Simulation summary

gas-phase protolysis Ru(C2H5)Cp(CO)2 + HCl → RuCpCl(CO)2 + C2H6
functional: ωB97M-V//ωB97X-D3(BJ)
remark: this method missed its lab check on transition metals' reaction enthalpies
reaction enthalpy at 298 K: -98.2 kJ/mol
Gibbs energy of reaction at 100 °C and 1 bar: -102.3 kJ/mol
Gibbs energy of reaction at 200 °C and 1 bar: -103.1 kJ/mol
Gibbs energy of reaction at 300 °C and 1 bar: -103.8 kJ/mol
Gibbs energy of reaction at 400 °C and 1 bar: -104.4 kJ/mol